When P3221 CaIr2P2(0001) on F-43m BP(111)B is calculated with r²SCAN+rVV10 with HSE06 band edges, the valence offset (film less substrate) is 0.68 eV and the conduction offset (film less substrate) is -0.60 eV.

When P63mc BeO(11-20) on Fm-3m RbCl(110) is calculated with r²SCAN+rVV10 with HSE06 band edges, the valence offset (film less substrate) is -0.36 eV and the conduction offset (film less substrate) is 2.94 eV.

When La2O2S(0001)/Al4C3(0001) is calculated with r²SCAN+rVV10 with HSE06 band edges, the valence offset (film less substrate) is -1.97 eV and the conduction offset (film less substrate) is -0.03 eV.

We ran HSE06 on I-42d ZnSnSb2(110) on I-42d AgInTe2(110) (remark: not checked against measurements) and found that its valence offset (film less substrate) is 0.54 eV and its conduction offset (film less substrate) is 0.10 eV.

When F-43m BeTe(110) on P-4m2 InGaP2(100) [zincblende (110)], fit 3 is calculated with r²SCAN+rVV10 with HSE06 band edges (remark: this method missed its lab check), the valence offset (film less substrate) is -0.01 eV and the conduction offset (film less substrate) is 0.60 eV.

When GaSe(0001) (P63/mmc)/IrF3(0001) is calculated with r²SCAN+rVV10 with HSE06 band edges, the valence offset (film less substrate) is 0.02 eV and the conduction offset (film less substrate) is -1.42 eV.

We ran HSE06 on F-43m AgI(100) on P-4m2 HgCdTe2(001) [zincblende (100)] (remark: not checked against measurements) and found that its valence offset (film less substrate) is -0.24 eV and its conduction offset (film less substrate) is 1.58 eV.

We ran r²SCAN+rVV10 on ZnSnAs2(110)/AlInAs2(100) [zincblende (110)] (remark: not checked against measurements) and found that its valence offset (film less substrate) is 0.31 eV and its conduction offset (film less substrate) is -0.54 eV.

We ran r²SCAN+rVV10 with HSE06 band edges on Ge2Sb2Te5(0001)/GaSb(111)A and found that its valence offset (film less substrate) is -0.38 eV and its conduction offset (film less substrate) is -0.66 eV.

When HfS2(0001)/Cs2O(0001) is calculated with r²SCAN+rVV10 with HSE06 band edges, the valence offset (film less substrate) is -1.06 eV and the conduction offset (film less substrate) is -1.49 eV.

When Cmcm InVO4(011) on I-42d ZnSiAs2(100) is calculated with r²SCAN+rVV10 with HSE06 band edges, the valence offset (film less substrate) is -3.65 eV and the conduction offset (film less substrate) is -0.70 eV.

We ran r²SCAN+rVV10 with HSE06 band edges on LaCuOSe(101)/Ca3BN3(110) and found that its valence offset (film less substrate) is -0.19 eV and its conduction offset (film less substrate) is 1.15 eV.

We ran r²SCAN+rVV10 with HSE06 band edges on HgCdO2(100)/AlGaN2(010) [wurtzite (10-10)] and found that its valence offset (film less substrate) is -0.06 eV and its conduction offset (film less substrate) is -2.60 eV.

We ran r²SCAN+rVV10 with HSE06 band edges on CaMoO4(101)/Ba3Nb2O8(01-12) and found that its valence offset (film less substrate) is 0.02 eV and its conduction offset (film less substrate) is -1.35 eV.

When monoclinic Ga2O3(100)/InGaAs2(001) [zincblende (100)] is calculated with r²SCAN+rVV10 with HSE06 band edges, the valence offset (film less substrate) is -3.60 eV and the conduction offset (film less substrate) is 0.01 eV.

We ran r²SCAN+rVV10 with HSE06 band edges on KLaO2(10-14)/SrAl4O7(110) and found that its valence offset (film less substrate) is 0.79 eV and its conduction offset (film less substrate) is 0.33 eV.